HgLiPO4 (Pnma) / r²SCANh, of the electrons alone, at long wavelengths / birefringence Δn: 0.094 / index of refraction: 1.795
Gd2Hf2O7 (Fd-3m) / HSE06, on the structure from r²SCAN, of the electrons alone, at long wavelengths / birefringence Δn: 0.000 / index of refraction: 2.014
Al2SrS4 (Fddd) / r²SCANh, of the electrons alone, at long wavelengths / birefringence Δn: 0.106 / index of refraction: 2.038
Sr3MoO6 (Cmc21) / r²SCAN, of the electrons alone, at long wavelengths / birefringence Δn: 0.078 / index of refraction: 1.798